Calculated properties

interstitial-site O at the 64° asymmetric boundary joining (8 -9 1 12) and (3 2 -5 -18) grain surfaces in Ru (hcp) (site ranked 2 of 159 by stability with a machine-learned interatomic potential (1 = most stable), 0.8 solute atoms/nm²) was studied in r2SCAN + Landauer transport (remark: this method missed its lab check on pure metals' clean boundaries), where its additional specific resistance due to the solute equals 0.028 fΩ m², its resistance-area product equals 0.720 fΩ m², its mean probability of electron backscattering into the (8 -9 1 12) grain for incidence from that grain equals 54.5 %, its mean probability of electron backscattering into the (3 2 -5 -18) grain for incidence from that grain equals 56.3 % and its conductance per area from the Landauer formula equals 0.7698 ×10¹⁵ S/m².